Simulation summary

## AgPdCl6 in C2/c
r2SCAN+rVV10 results
maximum spin moment within an atomic sphere: 0.36 μ_B